Calculated properties

Task: estimate the r²SCAN+D3(BJ)-ATM result for ilmenite-type ZnTiO3 (R-3).
Answer: static εr 23.8
In experiments on ZnTiO3 (R-3), the static permittivity is 19 (ilmenite, ceramic, microwave, 10 GHz).

Task: estimate the r²SCAN result for AlGa4In2P7 (Imm2, orthorhombic) (+2% uniaxial strain along [100], other dimensions held).
Answer: static εr 11.8

Task: estimate the r²SCAN+D3(BJ)-ATM result for rubidium hydrogen sulfide (P2_1/m, monoclinic) (+0.75% biaxial strain in the (010) plane).
Answer: static εr 5.7

Task: estimate the r²SCAN result for MgZnTe2 (Pmc21) (+1.2% biaxial strain in the (100) plane).
Answer: static εr 8.9

Q: What does PBEsol give for AsB2P (Pmc2_1, orthorhombic) (remark: doubtful)?
A: The static εr is 9.7.

Task: estimate the PBEsol result for CaLa2Se4 (Fd-3m, cubic).
Answer: static εr 13.4

Task: estimate the PBEsol result for MgSSe4Zn4 (R3m, rhombohedral).
Answer: static εr 9.6

Q: What does PBEsol give for AgLiO4S (I-4, tetragonal)?
A: The static εr is 5.8.

Q: What does r²SCAN give for hexagonal GaInO3 (P6_3/mmc, hexagonal) (+0.75% shear strain between [0001] and [11-20])?
A: The static εr is 11.7.

Q: What does PBEsol give for Li3Au3H4F2 (Cm) (remark: doubtful)?
A: The static εr is 16.4.

Q: What does PBEsol give for chalcopyrite BCuSe2 (I-42d, tetragonal) (+1% biaxial strain in the (001) plane) (remark: doubtful)?
A: The static εr is 10.8.

Task: estimate the r²SCAN result for MgCdZn2Te3S (Cm) (remark: doubtful).
Answer: static εr 10.2

Task: estimate the r²SCAN result for Ba4S7SeSn2 (P1, triclinic) (remark: doubtful: the cells may differ in a second way, such as a distortion that only some of them made, so their differences needn't come from the stated change).
Answer: static εr 13.0

Task: estimate the r²SCAN result for Br4Ca (P-1, triclinic).
Answer: static εr 11.1

Task: estimate the PBEsol result for Ca4Se5Sr2Te (C2, monoclinic).
Answer: static εr 12.5

Q: What does PBEsol give for CaRaSe2 (R-3m, rhombohedral)?
A: The static εr is 13.4.